Simulation summary

Q: What does HSE06 give for Y2Sc3InN6 (Pmm2, No. 25)?
A: The calculated largest eigenvalue gap in the neighborhood of the Fermi level is 1.494 eV and the calculated occupied-unoccupied gap is 1.494 eV.

Q: What does PBEsol give for a neutral Sc vacancy in La2YSc (Cm) (36-atom cell, from the pure elements)?
A: The E_f is 1.3 eV.

Q: What does r²SCAN+rVV10 give for a neutral missing copper atom (v_Cu) (next to 4 Co, 6 Cu and 2 Ni) in Co3NiCu4 (Amm2, No. 38) (32-atom cell)?
A: The N(E) within ~0.4 eV of E_F is 0.722 states/eV per atom, the near-E_F spin polarization is -61.77 %, the total spin magnetic moment of the cell is 25.24 Bohr magnetons and the largest single-site spin moment (m_max) is 2.010 Bohr magnetons.

Q: What does HSE06 give for vanadium on the aluminum site in rhombohedral BiAlO3 (R3c, No. 161) (12.5% V) (remark: doubtful)?
A: The calculated largest eigenvalue gap in the neighborhood of the Fermi level is 2.857 eV.

Q: What does r2SCAN give for a neutral missing arsenic atom (v_As) (site 3 of 3) in Ga4Al2As3Sb3 (P3m1, No. 156) (36-atom cell)?
A: The avg. 1NN radial relaxation around the defect (+ outward, − inward) is -0.190 Å and the largest displacement of a host atom is 0.510 Å.

Task: estimate the r²SCAN+rVV10 result for cadmium on the bismuth site (Cd_Bi) in Bi2Ge3O9 (P63/m, No. 176) (1 in 4).
Answer: total spin magnetic moment of the cell 1 Bohr magnetons and largest single-site spin moment (m_max) 0.163 Bohr magnetons

Task: estimate the PBEsol result for LaScPd10Ge4 (C2/m).
Answer: atomic volume 17 A^3/atom

Q: What does EAM (force field) give for PtAg3 (R-3m, No. 166) (remark: without LO-TO splitting)?
A: The top zone-centre optical mode is 178 cm⁻¹.

Task: estimate the HSE06 result for the RhNi3(111) surface (Pm-3m, No. 221) (8.2 Å film) (remark: doubtful: the run may have ended in a false, metastable or unconverged electronic or spin state).
Answer: magnetization M 1.0 μB/atom

Q: What does PET-OMat-S (machine-learned potential) give for Sc3RhNi2 (P4/mmm, No. 123)?
A: The bulk modulus K is 113 GPa.

Q: What does MS-B86bl give for neutral interstitial boron (B_i) in HfTiMo2N2 (Pm, No. 6) (24-atom cell, from the pure elements) (remark: doubtful: it includes the strain energy of another functional's geometry)?
A: The E_f is 0.7 eV.

Task: estimate the HSE06 result for a (010) film of ZrTaC2 (about 9 Å thick) (remark: doubtful: this k-mesh is coarse for a metal).
Answer: work function 3.5 eV

Q: What does r2SCAN give for a neutral missing titanium atom (v_Ti) (site 1 of 2) in Ti4InSnC2 (P-6m2, No. 187) (32-atom cell)?
A: The N(E) within ~0.4 eV of E_F is 0.387 states/eV per atom.

Q: What does HSE12 give for Zr2TiSnO8 (C222, No. 21)?
A: The calculated band gap is 5.5 eV.

Q: What does PET-MAD-S 1.6 (machine-learned potential) give for a neutral missing tantalum atom (v_Ta) (site 2 of 2) in Ta3Ti2C5 (R-3m, No. 166) (40-atom cell, from the pure elements)?
A: The E_f is 4.5 eV.

Task: estimate the HSE06 result for the Mg6In2Ga(10-10) surface (P-62m, No. 189) (13.9 Å film).
Answer: calculated band gap 0.0 eV